First-principles data

crystal & space group & theory & bulk modulus [GPa] \\
\hline
Zr$_{2}$Pd$_{4}$GaAl & P$\bar{3}$m1 & r2SCAN meta-GGA & 159 \\
RhPd$_{2}$Sb$_{4}$ & C2/m & r2SCAN meta-GGA & 105 \\